Calculated properties

| formula | space group | case | functional | remark | result |
|---|---|---|---|---|---|
| Ru | P6_3/mmc, #194 | Cl-O complex (off-center substitutional Cl at the Ru site, interstitial O), 96-site supercell, 3.02 Å apart, sharing no host neighbours, Cl beside 3 Ru, O beside 4 Ru | DFT-r2SCAN | not checked against measurements; may include binding to the vacancy beside Cl; the interaction reaches far, so further shells and periodic images may matter | binding energy (positive for attraction) 0.308 eV |
| triply charged cation [Ru(C2H8N2)3]³⁺ in water | - | octahedral, doublet, ligand bound by 6 amine N; ligand, in any protonation state: ethylenediamine | ωB97M-V/SMD//B3LYP-D4 with 12 explicit outer waters | - | total IAO charge on the outer water molecules 0.31 e |
| amorphous InGaZnO_x (In/Ga/Zn molar ratio 5/1/6) | - | In atom (neighbours O at 2.13, 2.15, 2.15, 2.19 and 2.21 Å; nearest metal In at 3.29 Å; 5.07 Å from the defect) at an O vacancy holding one H (charge 0; as H on metal; the missing O was bonded to 1 In, 1 Ga and 1 Zn; nearest metals Ga at 2.0 Å, In at 2.1 Å, Zn at 2.5 Å, Zn at 3.3 Å and Zn at 3.7 Å) | LAK on r2SCAN geometries | a learned potential made the glass; it may ionize in a larger cell; this form is never the stable one in HSE06 | s-orbital spin population in the atom's PAW sphere 0.002 electrons; p-orbital spin population in the atom's PAW sphere 0.001 electrons; local d spin magnetization in the PAW sphere 0.000 electrons |
| Ru_1 on monolayer MoTe2 | - | - | DFT-PBEsol | the same calculation in r2SCAN+rVV10 missed its lab check on barriers; the adatom is metastable, as it's lower once it enters or rearranges the surface | lowest-barrier direction's hop activation energy 1.047 eV |